Simulation summary

HISS run on V_O in amorphous In-Zn-O (In:Zn = 5:1 at. ratio), mean over samples (remark: a learned potential made the glass; not checked against measurements) finished: long-range migration barrier from the deepest site (charge +2) = 1.35 eV
DD-PBE0 run on O-site vacancy in amorphous quaternary In–Ga–Zn–O, In:Ga:Zn = 2:3:1, 174-atom sample no. 3 (remark: a learned potential made the glass; not checked against measurements) finished: long-range migration barrier from the deepest site (charge +2) = 1.54 eV